With SOGGA, we obtain for CuVO3 (#63) a density of states within about 0.2 eV of the Fermi level of 0.309 states/eV per atom.